Crystal & Symmetry & System & Functional & Remark & Result \\
\hline
Ag$_{2}$Cu$_{5}$ & R$\bar{3}$m & (11$\bar{2}$0) facet, d$_{slab}$ = 6.7 Å & PBEsol & doubtful & density of states within about 0.2 eV of the Fermi level 0.331 states/eV per atom \\
TiMoGe$_{4}$ & F222 & (110) facet, d$_{slab}$ = 6.4 Å & r²SCAN & doubtful & density of states within about 0.2 eV of the Fermi level 0.474 states/eV per atom \\
Hf$_{2}$Ga$_{2}$Al & Fdd2 & - & HSE06 & - & density of states within about 0.2 eV of the Fermi level 0.405 states/eV per atom \\
Fe (iron) & R$\bar{3}$m & (0001) facet, d$_{slab}$ = 3.9 Å & AM05 & - & density of states within about 0.2 eV of the Fermi level 1.931 states/eV per atom \\
Ta$_{5}$Cr & Cmmm & (100) facet, d$_{slab}$ = 9.2 Å & HSE06 & - & density of states within about 0.2 eV of the Fermi level 0.852 states/eV per atom \\
Ba$_{3}$CaMg$_{2}$ & P4/mmm & - & TM & - & density of states within about 0.2 eV of the Fermi level 1.152 states/eV per atom \\
La$_{2}$NiAl$_{4}$Ge$_{2}$ & I4/mmm & - & HSE06 & - & density of states within about 0.2 eV of the Fermi level 0.365 states/eV per atom \\
MgCu$_{2}$In & P6$_{3}$/mmc & - & r2SCAN+D3(BJ)-ATM & - & density of states within about 0.2 eV of the Fermi level 0.274 states/eV per atom \\
La$_{2}$PdIn$_{2}$ & C2/m & (010) facet, d$_{slab}$ = 8.0 Å & r2SCAN+SOC & - & density of states within about 0.2 eV of the Fermi level 0.748 states/eV per atom \\
Sc$_{3}$Sb$_{2}$Te & - & slab model of the (010) surface, t$_{film}$ ≈ 12 Å, surface ∥ parent {110}_cubic, outermost Sb → Bi & rVV10 & - & density of states within about 0.2 eV of the Fermi level 0.716 states/eV per atom \\
MnAu$_{2}$Zn & Fm$\bar{3}$m & (110) facet, d$_{slab}$ = 4.4 Å & HSE06 & - & density of states within about 0.2 eV of the Fermi level 0.384 states/eV per atom; largest spin moment on one atom 4.585 μB \\
TiAuAl & P6$_{3}$/mmc & (11$\bar{2}$0) facet, d$_{slab}$ = 8.8 Å & HSE06 & - & density of states within about 0.2 eV of the Fermi level 0.725 states/eV per atom \\
FePtNi & C2 & - & HSE06 & - & density of states within about 0.2 eV of the Fermi level 0.291 states/eV per atom; spin polarisation near the Fermi level -20.44 %; largest spin moment on one atom 3.513 μB \\
Co$_{2}$NiCu$_{3}$ & P3m1 & (11$\bar{2}$0) facet, d$_{slab}$ = 6.2 Å & PBEsol & - & density of states within about 0.2 eV of the Fermi level 0.965 states/eV per atom; spin polarisation near the Fermi level -65.62 %; largest spin moment on one atom 1.905 μB \\
Nb$_{5}$Pd$_{4}$Au & P4/mmm & (110) facet, d$_{slab}$ = 5.9 Å & r²SCAN & - & density of states within about 0.2 eV of the Fermi level 0.769 states/eV per atom \\
Ti$_{2}$TaNi & P4/mmm & (110) facet, d$_{slab}$ = 6.3 Å & PBEsol & - & density of states within about 0.2 eV of the Fermi level 1.266 states/eV per atom \\
Mg$_{3}$Ni$_{2}$In$_{2}$ & R$\bar{3}$m & (0001) facet, d$_{slab}$ = 13.9 Å & LDA & - & density of states within about 0.2 eV of the Fermi level 0.394 states/eV per atom \\
TiSiGe & P2/c & (001) facet, d$_{slab}$ = 6.3 Å & PBEsol & - & density of states within about 0.2 eV of the Fermi level 0.520 states/eV per atom \\
Sr$_{2}$Pd$_{4}$As$_{3}$ & I$\bar{4}$m2 & (100) facet, d$_{slab}$ = 6.4 Å & r²SCAN & doubtful & density of states within about 0.2 eV of the Fermi level 0.458 states/eV per atom \\
HfIn$_{2}$ & - & slab model of the (001) surface, thickness ≈ 13 Å, Zn substituted for the outermost In & N12 & - & density of states within about 0.2 eV of the Fermi level 0.579 states/eV per atom \\
MoPt & P4/mmm & (101) facet, d$_{slab}$ = 11.3 Å & r²SCAN & - & density of states within about 0.2 eV of the Fermi level 1.006 states/eV per atom \\
NbPtS2Se2 & Pm & sheet, 1 layer & r2SCAN+D3(BJ) & - & density of states within about 0.2 eV of the Fermi level 0.580 states/eV per atom \\
MnAu$_{8}$Cu$_{2}$ & C2/m & (110) facet, d$_{slab}$ = 7.7 Å & PBEsol & - & density of states within about 0.2 eV of the Fermi level 0.377 states/eV per atom; spin polarisation near the Fermi level -9.67 % \\
Ru$_{2}$CoNiGe$_{4}$ & Cm & (010) facet, d$_{slab}$ = 5.6 Å & HSE06 & - & density of states within about 0.2 eV of the Fermi level 0.284 states/eV per atom \\